1. La3Ni2PtRh6 (R-3m): DFT (r2SCAN) electron occupation of the 5d subshell per lanthanum atom 2.2, EF-referenced center of mass of the occupied La 5d partial DOS -2.69 eV, electron occupation of the 4f subshell per lanthanum atom 0.2, EF-referenced center of mass of the occupied La 4f partial DOS -1.86 eV, electron occupation of the 3d subshell per nickel atom 8.8, EF-referenced center of mass of the occupied Ni 3d partial DOS -1.68 eV
2. F12NaNi3Rb4 (Im-3m): r2SCAN+U electron occupation of the 4p subshell per rubidium atom 6.0, EF-referenced center of mass of the occupied Rb 4p partial DOS -7.73 eV, electron occupation of the 3d subshell per nickel atom 8.0, EF-referenced center of mass of the occupied Ni 3d partial DOS -2.56 eV, electron occupation of the 2p subshell per fluorine atom 5.7, EF-referenced center of mass of the occupied F 2p partial DOS -2.62 eV
3. C12H15ClO3S (C2): r2SCAN+rVV10 electron occupation of the 2p subshell per carbon atom 2.8, occupied C 2p band centre relative to the VBM -4.90 eV, electron occupation of the 1s subshell per hydrogen atom 0.7, occupied H 1s band centre relative to the VBM -5.45 eV, electron occupation of the 2p subshell per oxygen atom 4.6, occupied O 2p band centre relative to the VBM -3.44 eV
4. C19H15BiO4S (P-1): r2SCAN+rVV10 electron occupation of the 6p subshell per bismuth atom 1.9, occupied Bi 6p band centre relative to the VBM -3.08 eV, electron occupation of the 2p subshell per oxygen atom 4.6, occupied O 2p band centre relative to the VBM -4.64 eV, electron occupation of the 3p subshell per sulfur atom 1.7, occupied S 3p band centre relative to the VBM -8.03 eV
5. C6H18Cl2N2O2 (P-1): r2SCAN+rVV10 electron occupation of the 2p subshell per nitrogen atom 3.6, occupied N 2p band centre relative to the VBM -7.00 eV, electron occupation of the 3p subshell per chlorine atom 5.7, occupied Cl 3p band centre relative to the VBM -0.53 eV
6. OZn (I4/m): DFT (r2SCAN) electron occupation of the 3d subshell per zinc atom 9.9, occupied Zn 3d band centre relative to the VBM -4.57 eV, electron occupation of the 2p subshell per oxygen atom 5.4, occupied O 2p band centre relative to the VBM -2.86 eV
7. AmEuO6Sr2 (P2_1/c): DFT (r2SCAN) electron occupation of the 5f subshell per americium atom 5.8, occupied Am 5f band centre relative to the VBM -1.36 eV, electron occupation of the 2p subshell per oxygen atom 4.9, occupied O 2p band centre relative to the VBM -2.43 eV
8. As3BiSe2Y6 (C2/m): r2SCAN+rVV10 electron occupation of the 4d subshell per yttrium atom 2.0, electron occupation of the 6s subshell per bismuth atom 1.5, EF-referenced center of mass of the occupied Bi 6s partial DOS -11.30 eV, electron occupation of the 6p subshell per bismuth atom 3.8, EF-referenced center of mass of the occupied Bi 6p partial DOS -2.65 eV, electron occupation of the 4s subshell per arsenic atom 1.5
9. Au3Si2Y2 (C2/m): DFT (r2SCAN) electron occupation of the 4d subshell per yttrium atom 2.2, EF-referenced center of mass of the occupied Y 4d partial DOS -2.88 eV, electron occupation of the 5d subshell per gold atom 9.6, EF-referenced center of mass of the occupied Au 5d partial DOS -5.50 eV, electron occupation of the 3p subshell per silicon atom 3.2, EF-referenced center of mass of the occupied Si 3p partial DOS -3.70 eV
10. AlGeKO4 (P6_3): DFT (r2SCAN) electron occupation of the 3p subshell per potassium atom 6.0, occupied K 3p band centre relative to the VBM -11.20 eV, electron occupation of the 3p subshell per aluminum atom 0.7, occupied Al 3p band centre relative to the VBM -2.98 eV, electron occupation of the 4s subshell per germanium atom 0.5, occupied Ge 4s band centre relative to the VBM -7.04 eV
11. Ga3PdSc (Pm-3m): DFT (r2SCAN) electron occupation of the 3d subshell per scandium atom 2.0, EF-referenced center of mass of the occupied Sc 3d partial DOS -2.31 eV, electron occupation of the 4d subshell per palladium atom 9.2, EF-referenced center of mass of the occupied Pd 4d partial DOS -4.14 eV, electron occupation of the 4s subshell per gallium atom 1.1, EF-referenced center of mass of the occupied Ga 4s partial DOS -6.87 eV
12. triclinic CeO14P5: r2SCAN+U electron occupation of the 2p subshell per oxygen atom 4.6, occupied O 2p band centre relative to the VBM -5.56 eV